ZnCdSSe in Cm, +1% biaxial (001) strain at constant perpendicular cell length by DFT-r2SCAN (remark: without LO-TO splitting) → highest phonon wavenumber at q = 0 (without LO–TO splitting) 290 1/cm